4H-SiC [P63mc], interstitial H, 4H polytype, charge -1, no free-carrier scattering, averaged over directions
functional: r²SCAN + T-matrix and Boltzmann transport
remark: this method missed its lab check on dopants that give free carriers; the defect's scattering is probably a little low
lattice thermal conductivity κL (300 K, 1e17 defects/cm³): 428 W m⁻¹ K⁻¹
phonon thermal conductivity at 300 K and a defect density of 1 × 10¹⁸ cm⁻³: 423 W m⁻¹ K⁻¹
lattice thermal conductivity at 300 K for a defect concentration of 1 × 10¹⁹ cm⁻³: 388 W m⁻¹ K⁻¹
κL at 300 K with 1 × 10²⁰ defects/cm³: 272 W m⁻¹ K⁻¹
lattice part of the thermal conductivity at 300 K with 1 × 10²¹ defects per cm³: 135 W m⁻¹ K⁻¹

wurtzite aluminium nitride, W atom occupying an Al lattice site (W(Al)), defect charge +3, conc. 1E20 cm-3, w/o free-carrier scattering, directional avg.
functional: HSE06 (partly with r²SCAN force constants) + T-matrix and Boltzmann transport
remark: the same calculation in r2SCAN missed its lab check on dopants that give free carriers; the defect's scattering is probably a little low
lattice thermal conductivity at 300 K with defect scattering from force-constant changes only: 202 W m⁻¹ K⁻¹

corundum-type gallium sesquioxide, Ti atom occupying a Ga lattice site (Ti(Ga)), direction-averaged, defect charge +1, carrier-phonon scattering not included
functional: PBEsol (partly with r²SCAN force constants) + T-matrix and Boltzmann transport
remark: the same calculation in r2SCAN missed its lab check on dopants that give free carriers; the defect's scattering is probably a little low
lattice thermal conductivity κL (300 K, 1e17 defects/cm³): 15.3 W m⁻¹ K⁻¹
phonon thermal conductivity at 300 K and a defect density of 1 × 10¹⁸ cm⁻³: 15.2 W m⁻¹ K⁻¹
lattice thermal conductivity at 300 K for a defect concentration of 1 × 10¹⁹ cm⁻³: 15.2 W m⁻¹ K⁻¹
κL at 300 K with 1 × 10²⁰ defects/cm³: 14.7 W m⁻¹ K⁻¹
lattice part of the thermal conductivity at 300 K with 1 × 10²¹ defects per cm³: 11.9 W m⁻¹ K⁻¹

IGZO [R3m], Mg atom occupying an In lattice site (Mg(In)), ordered structure, charge state +1, phonon-carrier scattering neglected, directionally averaged
functional: PBEsol (partly with r²SCAN force constants) + T-matrix and Boltzmann transport
remark: the same calculation in r2SCAN missed its lab check on dopants that give free carriers; the defect's scattering is probably a little low; the real, disordered material conducts heat much less well
lattice thermal conductivity κL (300 K, 1e17 defects/cm³): 23.2 W m⁻¹ K⁻¹
phonon thermal conductivity at 300 K and a defect density of 1 × 10¹⁸ cm⁻³: 23.1 W m⁻¹ K⁻¹
lattice thermal conductivity at 300 K for a defect concentration of 1 × 10¹⁹ cm⁻³: 22.2 W m⁻¹ K⁻¹
κL at 300 K with 1 × 10²⁰ defects/cm³: 17.2 W m⁻¹ K⁻¹
lattice part of the thermal conductivity at 300 K with 1 × 10²¹ defects per cm³: 8.63 W m⁻¹ K⁻¹